Computed values

PET-OMat-S (machine-learned potential) gives trigonal TaHf2Si9C12 in P31m a bulk modulus K of 184 GPa.

GGA-PBE predicts that cubic GaAgCs2F6 in Fm-3m has a cell volume per atom of 18.1 A^3/atom.

MACE-MPA-0 (machine-learned potential) gives the (110) surface of NiCuAl2 in P4/mmm (4.1 Å film) a surface formation energy of 1.29 J m-2.

GGA-PBEsol predicts that the monoclinic dicopper tin trisulfide(010) surface in Cc (17.1 Å film) has a surface formation energy of 0.51 J m-2.

GGA-PBE predicts that rhombohedral SnZnLi3 in R3m has a computed electronic band gap of 0.00 eV.

PBE+D2 predicts that the point defect Br_S (site 2 of 5) in trigonal Ti3S5Se in P3m1 (1 in 20) has a DOS within ~0.4 eV of E_F of 0.287 states/eV per atom.

PBE+D4 predicts that the beta-gallium oxide(100) surface in C2/m (6.0 Å film) has an ionization potential of 7.04 eV.

rev-vdW-DF2 gives a 2D form of orthorhombic ordered GeS0.5Se0.5 in Pmc21 (4 layers) a m_h* (harmonic average over directions) of 0.411 m₀.